Ca on Ga's site next to Li on Ga's site in wurtzite GaN (space group P63mc) (charge -2, Cs symmetry) was studied in RPBE at r2SCAN's lattice (remark: the defect has a further local mode, which wasn't calculated; further local modes may be missing), where its mean Li–N distance (defect Li to 4 N neighbours) equals 1.980 angstrom.
The Frank partial at the edge of an interstitial-type faulted loop in SiC (silicon carbide) (space group F-43m) (partial with b = 1/3⟨111⟩ bounding a (111) stacking fault, ξ ∥ ⟨110⟩, lowest-energy core of those found, dipole supercell with cores 15 Å apart) was studied in r2SCAN (remark: not checked against measurements), where its min. ΔV_Voronoi/V_bulk, Si core equals -11.5 % and its max[(V_Voronoi − V_bulk)/V_bulk] over atoms at the Si core equals 17.6 %.